First-principles data

According to r2SCAN+rVV10 shifted to the HSE06 gap, tetragonal Cs2PuO5 [P4/mmm] has a RI (long-wavelength limit) of 1.90, an electronic dielectric constant of 3.61, a n at 589 nm of 2.01, a long-wavelength birefringence of 0.043, a birefringence Δn at 589 nm of 0.120 and a direct-transition absorption onset at α = 1 × 10⁴ cm⁻¹ of 2.36 eV.
At the r2SCAN+U shifted to the HSE06 gap level, rhombohedral Li3CrCl6 [R-3] shows a RI (long-wavelength limit) of 1.80, an electronic dielectric constant of 3.23, a n at 589 nm of 1.84, a long-wavelength birefringence of 0.005, a birefringence Δn at 589 nm of 0.006 and a V_d of 25.
At the r2SCAN+U shifted to the HSE06 gap level, Na2NiV2O4F6·2H2O [P21/c] shows a RI (long-wavelength limit) of 1.76, an electronic dielectric constant of 3.09, a n at 589 nm of 1.80, a long-wavelength birefringence of 0.300, a birefringence Δn at 589 nm of 0.342 and a V_d of 24.
At the r2SCAN+rVV10 shifted to the HSE06 gap level, monoclinic ZnIn2SeS3 [P2/m] shows a RI (long-wavelength limit) of 2.48, an electronic dielectric constant of 6.13, a n at 589 nm of 2.68, a long-wavelength birefringence of 0.059, a birefringence Δn at 589 nm of 0.050 and a direct-transition absorption onset at α = 1 × 10⁴ cm⁻¹ of 2.33 eV.
At the r2SCAN shifted to the HSE06 gap level, tetragonal Li2ClF [P4/nmm] shows a RI (long-wavelength limit) of 1.60, an electronic dielectric constant of 2.56, a n at 589 nm of 1.61, a long-wavelength birefringence of 0.012, a birefringence Δn at 589 nm of 0.013 and a V_d of 59.
According to r2SCAN shifted to the HSE06 gap, orthorhombic Ho2CuB8O16 [Pbam] has a RI (long-wavelength limit) of 1.66, an electronic dielectric constant of 2.76, a n at 589 nm of 1.67, a long-wavelength birefringence of 0.071, a birefringence Δn at 589 nm of 0.076 and a V_d of 82.
According to r2SCAN shifted to the HSE06 gap, EuDyCuS3 [Pnma] has a RI (long-wavelength limit) of 2.65, an electronic dielectric constant of 7.04, a n at 589 nm of 2.45, a long-wavelength birefringence of 0.254, a birefringence Δn at 589 nm of 0.351 and a direct-transition absorption onset at α = 1 × 10⁴ cm⁻¹ of 1.51 eV.
According to r2SCAN+rVV10 shifted to the HSE06 gap, orthorhombic RbAuSe [Cmcm] has a RI (long-wavelength limit) of 2.22, an electronic dielectric constant of 4.94, a n at 589 nm of 2.35, a long-wavelength birefringence of 0.392, a birefringence Δn at 589 nm of 0.471 and a V_d of 12.
According to r2SCAN shifted to the HSE06 gap, Cu2S [P43212] has a RI (long-wavelength limit) of 3.18, an electronic dielectric constant of 10.1, a n at 589 nm of 3.81, a long-wavelength birefringence of 0.062, a birefringence Δn at 589 nm of 0.006 and a direct-transition absorption onset at α = 1 × 10⁴ cm⁻¹ of 1.93 eV.
At the r2SCAN shifted to the HSE06 gap level, NASICON-type RbSn2(PO4)3 shows a RI (long-wavelength limit) of 1.64, an electronic dielectric constant of 2.68, a n at 589 nm of 1.65, a long-wavelength birefringence of 0.017, a birefringence Δn at 589 nm of 0.017 and a V_d of 67.
At the r2SCAN shifted to the HSE06 gap level, rhombohedral Na4YSc3Se8 [R-3m] shows a RI (long-wavelength limit) of 2.45, an electronic dielectric constant of 6.00, a n at 589 nm of 2.66, a long-wavelength birefringence of 0.180, a birefringence Δn at 589 nm of 0.275 and a direct-transition absorption onset at α = 1 × 10⁴ cm⁻¹ of 3.01 eV.
At the r2SCAN shifted to the HSE06 gap + spin-orbit coupling level, tetragonal Cd4BeTe5 [I-4] shows a RI (long-wavelength limit) of 2.69, an electronic dielectric constant of 7.25, a n at 589 nm of 3.01, a long-wavelength birefringence of 0.014, a birefringence Δn at 589 nm of 0.008 and a direct-transition absorption onset at α = 1 × 10⁴ cm⁻¹ of 1.85 eV.
According to r2SCAN shifted to the HSE06 gap, monoclinic ordered Rb0.5Na0.5OsO4 [C2/m] has a RI (long-wavelength limit) of 1.84, an electronic dielectric constant of 3.39, a n at 589 nm of 1.69, a long-wavelength birefringence of 0.036, a birefringence Δn at 589 nm of 0.346 and a direct-transition absorption onset at α = 1 × 10⁴ cm⁻¹ of 1.54 eV.
At the r2SCAN+U+rVV10 shifted to the HSE06 gap level, tetragonal Rb2NiBr5 [I4mm] shows a RI (long-wavelength limit) of 2.81, an electronic dielectric constant of 7.91, a n at 589 nm of 1.22, a long-wavelength birefringence of 0.956, a birefringence Δn at 589 nm of 0.592 and a direct-transition absorption onset at α = 1 × 10⁴ cm⁻¹ of 0.76 eV.
At the r2SCAN shifted to the HSE06 gap + spin-orbit coupling level, triclinic Rb2USi4O12 [P-1] shows a RI (long-wavelength limit) of 1.59, an electronic dielectric constant of 2.54, a n at 589 nm of 1.61, a long-wavelength birefringence of 0.056, a birefringence Δn at 589 nm of 0.056 and a V_d of 58.
At the r2SCAN shifted to the HSE06 gap level, orthorhombic CaZnHf2N4 [Cmcm] shows a RI (long-wavelength limit) of 2.69, an electronic dielectric constant of 7.24, a n at 589 nm of 3.00, a long-wavelength birefringence of 0.141, a birefringence Δn at 589 nm of 0.392 and a direct-transition absorption onset at α = 1 × 10⁴ cm⁻¹ of 2.15 eV.